DFT results

Calculations on the gas-phase DEA reaction TaHF₃ + e⁻ → TaF₃ + H⁻ with PBE0-D3(BJ)//ωB97X-D3(BJ) (remark: not checked against measurements) yield a thermochemical onset at 0 K of 2.05 eV. With r²SCAN, we obtain for a near-interface Si vacancy in a pseudomorphic Si₀.₇₅Ge₀.₂₅/Si(001) heterostructure (2.0 Å into the Si from interface 1, at a site bonded to 4 Si, Fermi level at the VBM of Si0.75Ge0.25, against Si) (remark: one site in one model; a nearby site is lower; a lower state of another sort isn't counted; not checked against measurements) a defect formation energy in charge state +2 of 4.41 eV, a defect formation energy in charge state +1 of 4.11 eV, a defect formation energy in charge state 0 of 3.91 eV and a defect formation energy in charge state -1 of 4.16 eV.